First-principles data

When a (100) film of Ca2Au2Al (about 15 Å thick (on the ordered crystal's own axes), with Cu for the outermost Au) is calculated with HSE, the density of states N(E) averaged over approximately EF ± 0.2 eV is 0.418 states/eV per atom.
When magnesium incorporated on the tungsten sublattice (MgW) in WBa₂O₅ (Pnma) (sublattice concentration 1/4) is calculated with r2SCAN+rVV10, the net spin magnetic moment per cell is 4 μ_B and the maximum spin magnetic moment on a single atom is 0.882 μ_B.
We ran HSE on the CrScO₄ (110) surface (I4₁/amd) (thickness t = 4.8 Å) and found that its maximum spin magnetic moment on a single atom is 0.860 μ_B.
When A15 Nb3Ge (Pm-3n) is calculated with DFT-LDA, the density of states N(E) averaged over approximately EF ± 0.4 eV is 1.142 states/eV per atom.